DFT results

| Formula | Space group | System | Theory | Remark | Result |
|---|---|---|---|---|---|
| Ba2Sn0.222Zr0.778O4 | No. 139 | randomly mixed alloy | HSE06 hybrid DFT | - | calculated band gap with SOC 4.95 eV; calculated minimum direct band gap 5.18 eV; calculated Eg bowing factor -1.39 eV |
| CdGeP1.792As0.208 | No. 122 | randomly mixed alloy | HSE06 hybrid DFT | - | calculated band gap with SOC 1.59 eV; calculated Eg bowing factor 0.24 eV |
| Sn0.25Cd0.75S | No. 186 | randomly mixed alloy | HSE06 hybrid DFT | The cell didn't keep the structure that is given, since its atoms moved up to 2.0 Å from their sites and it was strained by 5%, so its values are those of a distorted form | calculated band gap with SOC 1.65 eV |
| TiZr3Pb4O12 | No. 107 | - | r2SCAN meta-GGA | - | calculated band gap with SOC 2.44 eV |
| Cu0.367Ag0.633AlO2 | No. 166 | randomly mixed alloy | HSE06 hybrid DFT | - | calculated band gap with SOC 2.91 eV |
| MoSe1.771S0.229 | No. 160 | randomly mixed alloy | HSE06 hybrid DFT | - | calculated band gap with SOC 1.40 eV; calculated minimum direct band gap 1.92 eV; calculated Eg bowing factor 0.02 eV |
| GaS0.75Te0.25 | No. 194 | randomly mixed alloy | HSE06 hybrid DFT | - | calculated band gap with SOC 2.10 eV; calculated minimum direct band gap 2.24 eV; calculated Eg bowing factor -0.86 eV |
| PdTa2Se5 | No. 63 | - | r2SCAN+rVV10 | - | calculated band gap with SOC 0.00 eV |